Calculated properties

At the DD-r²SCAN level, Sb on Hf's site in HfZrO4 (space group Pc) (net spin 1 μB at charge -2 and 0 μB at charge -3, in a metastable form at charge -3) (remark: one charge is never the lowest (negative U); the same atoms are lower as another defect; the host also self-traps holes; such values missed their lab check) shows an emission width at 0 K (hole capture at charge -3) of 0.44 eV.

According to r2SCAN, substitutional titanium on the hafnium site next to a nitrogen interstitial in m-hafnium(IV) oxide (net spin 0 μB at charge +3 and 1 μB at charge +2, in a metastable form at charge +2) (remark: it has rearranged away from the named sites; such values missed their lab check) has an emission width at 0 K (electron capture at charge +3) of 0.51 eV.

According to HSE06, Ag on Al's site in alpha-Al2O3 (space group R-3c) (net spin 0 μB at charge +2 and 1 μB at charge +1) (remark: such values missed their lab check) has an emission width at 0 K (electron capture at charge +2) of 0.71 eV.

At the r2SCAN level, S on N's site next to interstitial H in wurtzite GaN (space group P63mc) (net spin 1 μB at charge +1 and 0 μB at charge 0, in a metastable form at charge +1) (remark: one charge is never the lowest (negative U); the pair isn't bound at some charges; such values missed their lab check) shows an emission width at 0 K (electron capture at charge +1) of 0.53 eV.

According to HSE06, substitutional indium next to substitutional platinum in diamond cubic elemental silicon (space group Fd-3m) (net spin 1 μB at charge 0 and 0 μB at charge -1) (remark: such values missed their lab check) has an emission width at 0 K (electron capture at charge 0) of 0.11 eV and an emission width at 0 K (hole capture at charge -1) of 0.09 eV.